When the surface reaction Mo(PF2)2(PF3)2_ads → Mo(PF2)(PF3)2_ads + PF2_ads over Mo(110) is calculated with r2SCAN+rVV10//rev-vdW-DF2 (remark: the same calculation in rev-vdW-DF2 missed its lab check; an earlier saddle may be higher), the activation barrier from the adsorbed reactant is 0.62 eV.
When CF4(a) → CF3(a) + F(a) on the Rh(111) facet is calculated with optB88-vdW//rev-vdW-DF2 (remark: the same calculation in rev-vdW-DF2 missed its lab check), the activation barrier from the adsorbed reactant is 1.96 eV and the energy of the transition state relative to the gas-phase reactant is 1.73 eV.
We ran RPBE//rev-vdW-DF2 on the surface reaction SiH3CH3_ads → CH3_ads + SiH3_ads over Cu(111) (remark: a lower path, on which other bonds change too, may exist; the reactant is unbound in this method, so this means little) and found that its activation barrier from the adsorbed reactant is 1.81 eV.
We ran rev-vdW-DF2 on the reaction SiH2* → SiH* + H* on Ru(0001) (remark: this method missed its lab check) and found that its activation barrier from the adsorbed reactant is 0.01 eV.
When the elementary step CH2C* + * → CHC* + H* on C54-TiSi2(111) with Si termination is calculated with RPBE//rev-vdW-DF2, the activation barrier from the adsorbed reactant is 1.28 eV.
We ran rev-vdW-DF2 on the surface reaction CH2CH_ads → CH2_ads + CH_ads over Ir(111) (remark: this method missed its lab check) and found that its activation barrier from the adsorbed reactant is 1.17 eV.
We ran r2SCAN+rVV10//rev-vdW-DF2 on Ti(NH2)(HF)F* → Ti(NH2)F* + HF* on N/Ti-terminated TiN(100) (remark: the same calculation in rev-vdW-DF2 missed its lab check; freeing the products takes more than this barrier; a reactant or product has no intact minimum) and found that its activation barrier from the adsorbed reactant is 0.25 eV.
When Al(C2H5)F2* dissociation to Al(C2H5)F* + F* on the RhAl(110) surface exposing both Al and Rh is calculated with RPBE//rev-vdW-DF2, the activation barrier from the adsorbed reactant is 0.58 eV and the energy of the transition state relative to the gas-phase reactant is -0.50 eV.
We ran optB88-vdW//rev-vdW-DF2 on Al(CH3CH(CH2)CH3)* dissociating to Al* + CH3CH(CH2)CH3* on CoAl(110) terminated by both Al and Co (remark: the same calculation in rev-vdW-DF2 missed its lab check) and found that its activation barrier from the adsorbed reactant is 1.41 eV.
When CH3CCH2* dissociation to CH3CCH* + H* on the NiSi(111) surface exposing both Ni and Si is calculated with r2SCAN+rVV10//rev-vdW-DF2 (remark: the same calculation in rev-vdW-DF2 missed its lab check), the activation barrier from the adsorbed reactant is 1.42 eV.